Simulation summary

[HSE06@PBE] ZnHgI4 in P-4m2, +1.2% biaxial strain in the (001) plane: computed minimum direct band gap = 2.445 eV
[GFN1-xTB (tight binding)] ordered Ga0.5Al0.5As in Pmc21: mean atomic volume = 23 Å3/atom
[r2SCAN meta-GGA] CsGaMnO4 in Imm2: largest on-site spin moment = 2.830 μB
[r2SCAN+D3(BJ)] BiF5 in P63/mmc (remark: doubtful): lattice parameter a = 5.949 Å
[DFT (PBEsol)] Al3Cu in R-3m, +1.5% biaxial strain in the (11-20) plane, other dimensions held: density of states N(E) averaged over approximately EF ± 0.2 eV = 0.360 states/eV per atom, E(ε) − E(0) = 3.879 meV per atom, direction-averaged in-plane stress σip (positive for tension) = 3.095 GPa
[optB88-vdW] Bi2In2Ni3 in C2/m, +4.5% biaxial strain in the (100) plane: density of states N(E) averaged over approximately EF ± 0.2 eV = 0.654 states/eV per atom
[SevenNet-0 (machine-learned potential)] PtPdGeSi in Pm: mean atomic volume = 16 Å3/atom
[DFT (PBE)] Sn3GeO8 in C2/m, -3% uniaxial strain along [100]: mean atomic volume = 12 Å3/atom